## the reaction MoF5(g) + 5/4 SiH4(g) → Mo(s) + 5/4 SiF4(g) + 5/2 H2(g)
optB88-vdW//rev-vdW-DF2 results
remark: this method missed its lab check, putting depositions too far uphill
electronic reaction energy: -5.67 eV
reaction free energy with each gas at 1 bar (200 °C): -6.19 eV
reaction free energy with each gas at 1 bar (300 °C): -6.29 eV
reaction free energy with each gas at 1 bar (400 °C): -6.39 eV

## the reaction Ru(acac)2(CO)2(g) + chd(g) → Ru(s) + cyclo[CH2CH2CH2CH2CHCH](g) + 3 C2H4(g) + 6 CO(g), acac: acetylacetonate, chd: 1,3-cyclohexadiene
r2SCAN+rVV10//rev-vdW-DF2 results
remark: this method missed its lab check, putting depositions too far uphill
electronic reaction energy: 8.59 eV
reaction free energy with each gas at 1 bar (200 °C): 2.01 eV
reaction free energy with each gas at 1 bar (300 °C): 0.77 eV
reaction free energy with each gas at 1 bar (400 °C): -0.45 eV